r2SCAN predicts that cubic ZnO2 (under biaxial strain of -1.5% in the (001) plane) (remark: without LO-TO splitting) has a top zone-centre optical mode of 892 cm⁻¹.
PBEsol predicts that Ag2GeS3 [Cc, #9] (+1% biaxial strain parallel to (010), zero out-of-plane strain) (remark: without LO-TO splitting) has a top zone-centre optical mode of 392 cm⁻¹.
r2SCAN gives ordered Mg0.4Hg0.6S [R-3m, #166] (remark: without LO-TO splitting) a top zone-centre optical mode of 343 cm⁻¹.
r2SCAN gives VRhSn [F-43m, #216] (remark: without LO-TO splitting) a top zone-centre optical mode of 228 cm⁻¹.